Simulation summary

gaseous ZnMe(NCO), name: (isocyanato)(methyl)zinc; PBE0-D3(BJ)//ωB97X-D3(BJ) (remark: not checked against measurements; an electronic state is unsure); vertical ionization energy: 10.33 eV
adsorbed Br atom on Al3Sc(111) with mixed Al–Sc termination; RPBE//rev-vdW-DF2 (remark: the same calculation in rev-vdW-DF2 missed its lab check); ΔE_ads (negative for stable adsorption): -3.03 eV; ΔEf [HBr(g)/H2(g) reference]: -1.44 eV
SiOCH model surface of methylated a-SiO2 (2.8 Si-CH3/nm², 1.4 OH/nm²), reaction O-H* + MoF6 → O-MoF5* + HF, A = 1.45 nm² per cell; r2SCAN+rVV10 (remark: this method missed its lab check on barriers; one patch of a glass that a learned potential made; the slab may have a lower form); Ea from the adsorbed state: 0.80 eV; transition-state energy referenced to the reactants at infinite separation: 0.27 eV
the gas-phase ion-pair formation e⁻ + MgCl(SH) → MgCl⁺ + SH⁻ + e⁻; ωB97M-V//ωB97X-D3(BJ) (remark: not checked against measurements); thermochemical threshold Eth(0 K): 8.96 eV
hydroxylated wurtzite ZnO(0001) (5.6 bridging OH/nm²), O atom (in C2H5O3Zn; bonded to O and C) of the adsorbed product of the step O-ZnEt* + O3 → O-Zn(CH2CH2-OOOH)* (earlier: ZnEt2 binds at O-H and loses Et as C2H6), at a coverage of 0.92/nm²; HSE06 ΔSCF on r2SCAN+rVV10 geometries (remark: its lab check passed, but had no case like this; the slab has an unscreened polarization field; the slab's own field lowers the top's lines by roughly 0.2 eV against the substrate's; the product may have lower forms; less sure, as electrons probably drifted into a level that the hole pulls down); BE(O 1s) relative to E_vac of the surface prior to adsorption (single-line experimental calibration): 537.23 eV; O 1s relative binding energy (substrate line set to zero): 4.12 eV
cyclo-CH(O)CHCHCHCHCH adsorbed on Mo(321); RPBE//rev-vdW-DF2 (remark: the same calculation in rev-vdW-DF2 missed its lab check); formation energy referenced to gas-phase H2O, CH4 and H2: 6.13 eV
TiC (Fm-3m), interstitial Pt; RPBE on r2SCAN geometries (remark: not checked against measurements; it pushes an atom of C off its site); impurity formation energy of Pt with μ_Pt = E_bulk(Pt): 6.51 eV
AlH(N(CH3)3) adsorbed on Al-terminated γ-TiAl(110); optB88-vdW//rev-vdW-DF2 (remark: the same calculation in rev-vdW-DF2 missed its lab check); formation energy (reference phases: Al(s), CH4(g), NH3(g), H2(g)): 1.22 eV
P42/nmc-phase HfO2 whose cation sites are 6.25% Ca and whose O sites are 3.12% vacant, the vacancies compensating the dopant, stress-free, Hf30Ca2O62 SQS supercell, one configuration; r2SCAN+rVV10 (remark: not checked against measurements; the tetragonal cell is distorted, and is tetragonal only on average); VRH bulk modulus: 218 GPa; polycrystalline shear modulus in the Hill approximation: 85 GPa
gas-phase reaction GaMe3(PMe3) → GaMe3 + PMe3; PBE0-D3(BJ) (remark: this method missed its lab check); bond dissociation enthalpy (BDE) at 298 K: 78.9 kJ/mol; reaction entropy at a temperature of 298 K and a pressure of 1 bar: 156 J/(mol K)
hydroxylated α-Al2O3(0001), with 15.3 bridging OH per nm², ordered monolayer of the silanetriol C11H26O4Si (O-H* + R-Si(OH)3 → O-Si(OH)2R* + H2O, R = 11-hydroxyundecyl); r2SCAN+rVV10 on rev-vdW-DF2 geometries (remark: this kind of calculation missed its lab check; the silanes aren't cross-linked); coverage Γ with the lowest energy per adsorbed molecule (3.41 or 5.11): 3.41 molecules/nm²
gallium monophosphide (GaP) (F-43m, #216), Zr solute atom at an Ga lattice site, coherent TB on (111),, rotation twin, charge state +1, relative to the same bulk site on the lower-energy side of the polar boundary; PBEsol on rescaled r2SCAN geometries (VASP) (remark: not checked against measurements; uncertain by about 0.005 eV from the potential step across the fault); segregation energy E_seg (negative if favourable) in locally hexagonal stacking, 1.2 Å from the fault centre on the anion-face side: -0.071 eV; segregation energy in a cubic-stacked layer 2.0 Å from the fault centre towards the cation face: -0.077 eV